Simulation summary

Task: estimate the vdW-DF-cx result for HfSnZrSe5Te (space group Cm, no. 8).
Answer: enthalpy of formation -0.96 eV atom⁻¹

Task: estimate the MVS result for Zr3Se2SH3Cl3 (space group Cm, no. 8) (remark: doubtful).
Answer: hole effective mass (harmonic mean over directions) 0.767 m_e

Q: What does HSE12s give for HfSnTe4 (space group P-1, no. 2)?
A: The electronic DOS in a window of about ±0.4 eV centered on the Fermi energy is 0.332 states/eV per atom.

Q: What does TM give for ScInGaN3 (space group P3m1, no. 156) (+0.75% [0001] uniaxial strain)?
A: The calculated VBM–CBM gap is 1.64 eV.

Task: estimate the DFT-r2SCAN result for ordered Ge0.5Si3.5C (space group R3m, no. 160).
Answer: calculated VBM–CBM gap 0.00 eV

Q: What does DFT-HSE06 give for Al5P4Sb (space group R3m)?
A: The calculated lowest direct band-gap energy E_dir is 1.435 eV.

Q: What does DFT-r2SCAN give for SrW2O6 (space group C2/m, no. 12) (biaxially strained by -1% in the (001) plane) (remark: without LO-TO splitting)?
A: The ω_max(Γ) is 783 cm⁻¹.

Task: estimate the PET-OMAD-S (machine-learned potential) result for TiNi2 (space group Fd-3m, no. 227) (-0.8% [001] uniaxial strain).
Answer: lowest Γ-point phonon frequency excluding acoustic modes (imaginary reported as negative) 30.67 cm⁻¹

Task: estimate the DFT-PBEsol result for InGa3AlN5 (space group Imm2).
Answer: electron effective mass m* 0.16 m_e

Q: What does SOGGA give for Ca2In4S5O3 (space group Cm, no. 8)?
A: The electron effective mass m* is 0.24 m_e.

Q: What does PET-MAD-S 1.6 (machine-learned potential) give for PtCd2 (space group Fm-3m)?
A: The mean atomic volume is 21.7 Å³/atom.

Task: estimate the DFT-HSE06 result for V3Cr (space group P4/mmm).
Answer: C44 -203.6 GPa